Computed values

r²SCAN run on CaMg11Zn (space group C2/m) finished: mean Bader charge (Ca) = 1.32 e, mean Bader charge (Zn) = -4.42 e
r²SCAN run on BaHf(AsO4)2 (space group P-3) finished: mean Bader charge (Ba) = 1.70 e, mean Bader charge (Hf) = 2.82 e, mean Bader charge (As) = 2.86 e, mean Bader charge (O) = -1.28 e
r2SCAN+U run on La5Ti5O17 (space group Pnnm) finished: mean Bader charge (La) = 2.18 e, mean Bader charge (Ti) = 2.30 e, mean Bader charge (O) = -1.32 e
r2SCAN+rVV10 run on WO(SO4)2 (space group P21/c) finished: mean Bader charge (W) = 3.04 e, mean Bader charge (S) = 4.03 e, mean Bader charge (O) = -1.23 e
r²SCAN run on LaCoNi (space group P-6m2) finished: mean Bader charge (La) = 1.39 e, mean Bader charge (Co) = -0.59 e, mean Bader charge (Ni) = -0.80 e
r²SCAN run on Sc3SiC3 (space group Cmcm) finished: mean Bader charge (Sc) = 1.71 e, mean Bader charge (Si) = 1.92 e, mean Bader charge (C) = -2.35 e
r2SCAN+U run on LaNiF5 (space group C2/c) finished: mean Bader charge (La) = 2.39 e, mean Bader charge (Ni) = 1.52 e, mean Bader charge (F) = -0.78 e
r²SCAN run on Sr2Pt4Ge3As (space group P-4m2) finished: mean Bader charge (Sr) = 1.44 e, mean Bader charge (Pt) = -0.95 e, mean Bader charge (Ge) = 0.33 e, mean Bader charge (As) = -0.06 e
r²SCAN run on VNi9Sn2 (space group P4/mmm) finished: mean Bader charge (V) = 1.16 e, mean Bader charge (Ni) = -0.25 e, mean Bader charge (Sn) = 0.55 e
r2SCAN+rVV10 run on ZrHSeCl (space group R3m) finished: mean Bader charge (Zr) = 2.04 e, mean Bader charge (H) = -0.54 e, mean Bader charge (Se) = -0.83 e, mean Bader charge (Cl) = -0.66 e
r2SCAN+U run on Ca2CoO4 (space group Immm) finished: mean Bader charge (Ca) = 1.59 e, mean Bader charge (Co) = 1.69 e, mean Bader charge (O) = -1.22 e
r2SCAN+rVV10 run on C7H10CuF6NS2 (space group C2/c) finished: mean Bader charge (N) = -1.27 e, mean Bader charge (H) = 0.04 e, mean Bader charge (Cu) = 0.74 e, mean Bader charge (C) = 0.61 e, mean Bader charge (S) = -0.03 e, mean Bader charge (F) = -0.68 e